Calculated properties

Task: estimate the transition-state theory with Eckart tunneling on PW6B95-D3(BJ)//ωB97X-D3(BJ) result for the ligand-exchange pathway from TiCl$_4$ + Si$_2$H$_6$ to TiHCl$_3$ + SiH$_3$SiH$_2$Cl in the gas phase (remark: not checked against measurements).
Answer: common logarithm of the high-pressure limiting rate coefficient in cm³ molecule⁻¹ s⁻¹ at 100 °C -29.1, common logarithm of the high-pressure limiting rate coefficient in cm³ molecule⁻¹ s⁻¹ at 200 °C -25.8, common logarithm of the high-pressure limiting rate coefficient in cm³ molecule⁻¹ s⁻¹ at 300 °C -23.6 and common logarithm of the high-pressure limiting rate coefficient in cm³ molecule⁻¹ s⁻¹ at 400 °C -22.1

Q: What does harmonic transition-state theory on rev-vdW-DF2 give for the elementary step H* + Ta(CH$_3$CH(CH$_2$)CH$_3$)Br$_4$* → CH$_3$CH(CH$_3$)CH$_3$* + TaBr$_4$* on Al$_3$Ta(110) (Al termination) (remark: this method missed its lab check on barriers)?
A: The log10 of the forward rate constant in site⁻¹ s⁻¹ at 200 °C and unit coverages is 8.4, the log10 of the forward rate constant in site⁻¹ s⁻¹ at 300 °C and unit coverages is 9.3, the log10 of the forward rate constant in site⁻¹ s⁻¹ at 400 °C and unit coverages is 10.0 and the log₁₀(k_−1/s⁻¹), reverse step, per site with θ = 1 for each reacting adsorbate, T = 300 °C is -7.0.

Q: What does ωB97M-V/SMD//B3LYP-D4 give for the aqueous cleavage of the Si-O bond of SiF2-O in the ring SiF2O(SiH2O)4 (a cluster model of SiO2) by F⁻ (3 further explicit waters, etchant at 1 mol/L, associative path) (remark: this method missed its lab check; in ωB97M-V/SMD it lies below a neighboring minimum, so is no barrier from that side)?
A: The first transition-state free energy referenced to the reactants at infinite separation (silicon–fluorine bond formation, 25 °C) is 20.3 kJ mol⁻¹ and the relative Gibbs energy of TS4 (Si-O bond breaking, 25 °C, separated reactants set to zero) is 15.7 kJ mol⁻¹.

Q: What does r2SCAN on r2SCAN+rVV10 geometries give for a W atom (bonded to 6 F, and to N of the surface) of intact adsorbed WF6 on bare TiN(100) (coverage 0.86 per nm²)?
A: The net Bader charge of the tungsten atom in the ground state is 2.68 e, the Bader charge on W in the core-hole state, including the charge of the hole is 2.31 e and the change in adsorbate Bader electron population from the ground state to the core-hole state (overestimates electron transfer) is 1.18.

Task: estimate the r²SCAN result for a vacancy of O next to interstitial H in alpha-Al2O3 [R-3c] (charge -3, C1 symmetry, local vibrational mode: the 3rd highest of 3, a bend or wag of H across its bonds to Al and Al).
Answer: harmonic wavenumber ν̃ 1002 cm-1

Q: What does RPBE on rescaled r2SCAN geometries give for the Ti-Ti pair (Ti on Al's site) in Al [Fm-3m] (108-site supercell) (remark: the same calculation in r2SCAN missed its lab check on indium's pairs in Cu and Ag; takes r2SCAN's k-mesh correction, which is too large for this functional)?
A: The binding energy E$_b$ in the most energetically favorable arrangement identified (positive values indicate attraction) is 0.123 eV.

Task: estimate the r2SCAN-D4/SMD//B3LYP-D4 result for HF-induced Si–O scission of Si(NHSiH$_3$)$_2$(OH)-OSiH$_3$ (SiON cluster model) in water (3 further explicit waters, etchant at 1 mol/L, associative path) (remark: this method missed its lab check; in ωB97M-V/SMD it lies below a neighboring minimum, so is no barrier from that side).
Answer: G$_{rel}$ of the 2nd TS (H transfer, 25 °C, reference: reactants at infinite separation) 33.5 kJ mol⁻¹

Q: What does optB88-vdW//rev-vdW-DF2 give for the elementary step *CH$_3$CH$_2$CH$_3$ → *CH$_3$CH$_2$CH$_2$ + *H on the Ni/Si-terminated (010) facet of NiSi in the cell setting with b < a < c (remark: the same calculation in rev-vdW-DF2 missed its lab check)?
A: The transition-state energy relative to the adsorbed reactant is 1.34 eV and the E$_a$,app (from the gas-phase reactant) is 0.96 eV.

Q: What does B2GP-PLYP-D3(BJ)//ωB97X-D3(BJ) give for gaseous LuI3 (name: lutetium triiodide) (remark: not checked against measurements; probably a little low, as the bonds to iodine come out too short)?
A: The vertical first electron affinity is 1.50 eV and the vertical detachment energy of the anion is 1.74 eV.

Q: What does HSE06 give for Gd–Ga co-doped polar o-phase ZrO$_2$ (Pca2_1) with Gd on 3.12% and Ga on 3.12% of cation sites, compensated by vacancies on 1.56% of O sites (stress-free, one quasi-random Zr30GdGaO63 cell) (remark: not checked against measurements)?
A: The unit-cell parameter a is 5.265 Å, the b is 5.068 Å and the cell parameter c is 5.098 Å.

Q: What does r2SCAN+rVV10 give for aniline adsorbed on hydroxylated monoclinic ZrO$_2$(-111) with 4.5 bridging OH nm⁻² (1.33 nm² cell) (remark: includes a rearrangement of the surface)?
A: The shortest N–Zr distance between the molecule and the surface (N in the molecule, Zr in the surface) is 2.45 Å, the shortest H–O distance between the molecule and the surface (H in the molecule, O in the surface) is 1.93 Å and the adsorbate net charge from Bader analysis is 0.06 e.

Q: What does rev-vdW-DF2 give for Hf on W's site in free-standing monolayer 2H-WSe2 (remark: not checked against measurements)?
A: The neutral-state formation energy with hcp hafnium and body-centred cubic tungsten as the reference phases is -0.73 eV.

Task: estimate the HSE06 on r2SCAN geometries result for an O atom (bonded to 1 In, 1 Ga and 2 Zn; 2.47 Å from the defect) at an O vacancy holding two H (charge 0; as two H on metals; the missing O was bonded to 4 In; nearest metals In at 2.1 Å, In at 2.3 Å, In at 2.3 Å, In at 2.5 Å and Zn at 3.5 Å) in low-density amorphous InGaZnO$_4$ (5.53 g/cm³) (remark: such values missed their lab check; a learned potential made the glass; the structure isn't a minimum in HSE06).
Answer: C_Q(¹⁷O) 3.49 MHz

Task: estimate the r²SCAN result for a Ga atom (neighbours O at 1.87, 1.89, 1.93 and 1.94 Å; H at 1.81 Å; nearest metal In at 3.02 Å; 1.81 Å from the defect) at interstitial H (charge -1; as H on metal; nearest metals Ga at 1.8 Å, In at 1.8 Å, Zn at 2.5 Å, In at 2.8 Å and Ga at 2.8 Å) in amorphous phase of In-Ga-Zn-O with 4:2:3 cation stoichiometry (remark: not checked against measurements; a learned potential made the glass; usually not the lowest form at this charge; without the cell's charged background, about 0.2 eV higher per unit of positive charge; with the core hole its sign may differ).
Answer: ΔE$_B$(Ga 1s, initial state) with respect to the pristine-film Ga average 0.22 eV and initial-state Ga 1s core-level binding energy shift relative to the same atom in the defect-free structure -0.13 eV

Task: estimate the RPBE//rev-vdW-DF2 result for the reaction Co(tmeda)Cl2* → CoCl2* + tmeda* on Co(0001) (tmeda: tetramethylethylenediamine) (remark: a lower path, on which other bonds change too, may exist; the barrier may be far too high, as the path may not begin at the reactant's lowest pose; it probably has a faster way to split; only an estimate, as no saddle converged).
Answer: E$_a$,app (from the gas-phase reactant) 1.50 eV

Task: estimate the ωB97X-D3(BJ) result for the activated complex of the gas-phase reaction in which SiH$_4$ silylates Ir(CH$_2$CHCH$_2$)(CO)$_3$ to yield Ir(SiH$_3$)(CO)$_3$ and CH$_3$CHCH$_2$ (singlet path, step 2 of 2).
Answer: H-C internuclear distance for the bond formed in going from reactants to products 1.47 Å and H-C Mayer bond order (bond formed by the reaction) 0.45

Q: What does HSE06 on r2SCAN geometries give for an O atom (bonded to 1 In and 3 Zn; 3.78 Å from the defect) at an O vacancy (charge 0; the missing O was bonded to 3 In and 1 Zn; nearest metals In at 2.0 Å, In at 2.0 Å, In at 2.7 Å, Zn at 2.7 Å and Zn at 2.9 Å) in amorphous indium zinc oxide with an atomic In:Zn ratio of 1:3 (remark: such values missed their lab check; a learned potential made the glass; it may ionize in a larger cell)?
A: The C_Q(¹⁷O) is 2.97 MHz.

Task: estimate the r2SCAN on r2SCAN+rVV10 geometries result for bromine-doped 2H-MoSe$_2$ (P63/mmc) at a doping concentration of 2.0×10²¹ cm⁻³ (6.25% of Se sites) (bulk layered crystal, periodic array of neutral dopants, at the undoped r2SCAN+rVV10 lattice, no spin-orbit coupling) (remark: not checked against measurements; one dopant per cell can't show mixed charge states).
Answer: number of conduction electrons per impurity atom 1

Q: What does r²SCAN give for interstitial C at the asymmetric 35.4° grain boundary (1 -4 1)/(-11 -4 5) (Σ27) in fcc Rh (site ranked 117 of 129 from the most stable by a learned potential, 1.09 solute atoms per nm²) (remark: not checked against measurements)?
A: The solute energy relative to that at its most favourable site in bulk Rh (negative values indicate a segregation tendency) is 0.71 eV.

Q: What does B2GP-PLYP-D3(BJ)//ωB97X-D3(BJ) give for the gas-phase DEA pathway of PO(OH)$_2$ with PO(OH)⁻ as the ionic fragment and OH as the neutral fragment (remark: not checked against measurements)?
A: The thermodynamic energy threshold E$_{thr}$ at 0 K is 2.05 eV.

Task: estimate the RPBE result for an N dangling bond (backed by two Si) near the interface of Si3N4 on Si(001) (0.1 Å into the Si from interface 2, total charge 0, reaction: N-H → bare N + H in a nearby bond) (remark: one path at one site in one model; not checked against measurements).
Answer: energy barrier from the initial state to the transition state 2.44 eV, energy of the transition state relative to the final state 0.76 eV and reaction energy, ΔE 1.68 eV

Q: What does harmonic transition-state theory on rev-vdW-DF2 give for splitting of Al(CH$_3$)Br* into co-products AlBr* and CH$_3$* on the (110) face of tungsten (remark: this method missed its lab check on barriers; the barrier may be far too high, as the path may not begin at the reactant's lowest pose; no saddle, as the path falls straight to the products)?
A: The log₁₀(k_−1/s⁻¹), reverse step, per site with θ = 1 for each reacting adsorbate, T = 300 °C is 8.4.

Task: estimate the PBE0-D3(BJ)//ωB97X-D3(BJ) result for the gas-phase insertion reaction of SiCl$_2$ with MoCl$_4$ giving Mo(SiCl$_3$)Cl$_3$ (remark: the same calculation in ωB97M-V missed its lab check on transition metals' reaction enthalpies).
Answer: enthalpy change of the reaction at 298 K -173.5 kJ mol⁻¹

Task: estimate the LAK on r2SCAN geometries result for the 4H polytype of SiC (P6₃mc) with bismuth substituted for 2.78% of its silicon atoms (1.3×10²¹ dopants per cm³) (periodic array of neutral dopants, site beside 4 C (quasi-cubic), at the undoped r2SCAN lattice, site symmetry 3m, no spin-orbit coupling) (remark: not checked against measurements; another form is close in energy, and other methods may prefer it; its carriers are neither clearly free nor bound).
Answer: calculated doping-induced band gap change between the host-like band edges -0.153 eV

Q: What does rev-vdW-DF2 give for *CHOH → *HCO + *H on CoSi$_2$(111) (Si-terminated)?
A: The O–H distance in the transition state, breaking bond is 1.35 Å, the magnitude of the TS imaginary frequency with the slab atoms held fixed is 1234 cm-1, the q$_{ads}$(TS), net Bader charge is -0.57 e and the ZPE(TS) − ZPE(reactant state) is -0.19 eV.

Q: What does r2SCAN with HSE06 band edges give for a C interstitial defect in rutile magnesium difluoride (remark: a lower state may be missing; an unsure finite-size correction; the host's gap may be too narrow)?
A: The (+4/+2) transition level above the valence band is 1.91 eV, the (+4/+2) transition level below the conduction band is 7.56 eV, the (+2/0) transition level above the valence band is 4.56 eV and the (+2/0) transition level below the conduction band is 4.91 eV.

Task: estimate the harmonic transition-state theory on r2SCAN+rVV10//rev-vdW-DF2 result for the decomposition of CH$_3$CH$_2$CH$_2$* into CH$_3$CH$_2$CH* and H* over Si/Ti-terminated TiSi$_2$(131) in the C54 phase (lattice constants ordered a < b < c) (remark: the same calculation in rev-vdW-DF2 missed its lab check on barriers).
Answer: log₁₀ of the forward rate constant k$_f$ (s⁻¹) at 200 °C 5.7, log₁₀ of the forward rate constant k$_f$ (s⁻¹) at 300 °C 7.0, log₁₀ of the forward rate constant k$_f$ (s⁻¹) at 400 °C 7.9 and log₁₀(k_−1/s⁻¹), reverse step, per site with θ = 1 for each reacting adsorbate, T = 300 °C 5.2

Q: What does r2SCAN+rVV10//rev-vdW-DF2 give for the decomposition of adsorbed SiI$_3$OC(CH$_3$)(CHC(CH$_3$)(O)) to adsorbed SiI$_2$OC(CH$_3$)(CHC(CH$_3$)(O)) and an adsorbed iodine atom on the silicon-terminated (011) surface of PtSi (indexed with b < a < c) (remark: the same calculation in rev-vdW-DF2 missed its lab check; the barrier may be too low, as DFT didn't follow the whole path)?
A: The E$_a$,app (from the gas-phase reactant) is -3.09 eV.

Task: estimate the r2SCAN+rVV10 result for layered hexagonal (held flat) AlN with Mg on 25% of the cation sites and Ta on 12.5% of the cation sites (clamped to the wurtzite phase's (0001) plane at +3% biaxial strain, one quasi-random Al30Mg12Ta6N48 cell) (remark: not checked against measurements).
Answer: unit-cell parameter a 3.314 Å and cell parameter c 4.329 Å

Q: What does ωB97M-V//ωB97X-D3(BJ) give for the reactant complex of the gas-phase protolysis Cu(iPr-amd) + HCl → CuCl + HiPr-amd (singlet; HiPr-amd: N,N'-diisopropylacetamidine, iPr-amd: N,N'-diisopropylacetamidinate) (remark: not checked against measurements)?
A: The H − H(separated reactants) at 298 K is -56.2 kJ mol⁻¹.

Q: What does r2SCAN-D4//ωB97X-D3(BJ) give for the gas-phase dissociative electron attachment e⁻ + Ru(allyl)Br → Ru(allyl)⁻ + Br (remark: not checked against measurements; a ground state's spin is unsure; lacks the spin-orbit correction)?
A: The thermodynamic energy threshold E$_{thr}$ at 0 K is 3.49 eV.

Task: estimate the r²SCAN result for a Ga atom (bonded to 5 O; 2.38 Å from the defect) at interstitial H (charge -1; as a hydroxyl; nearest metals Ga at 2.4 Å, Ga at 2.4 Å, Ga at 2.4 Å, Ga at 2.5 Å and Ga at 2.8 Å) in amorphous In-Ga-Zn oxide (In:Ga:Zn = 1:4:1) (remark: not checked against measurements; a learned potential made the glass; it may ionize in a larger cell; metals trap two of the electrons, and in HSE06 such forms are almost never as stable as charge +1; without the cell's charged background, about 0.2 eV higher per unit of positive charge; with the core hole its sign may differ).
Answer: ΔE$_B$(Ga 1s, initial state) with respect to the pristine-film Ga average 0.00 eV and initial-state Ga 1s core-level binding energy shift relative to the same atom in the defect-free structure -0.08 eV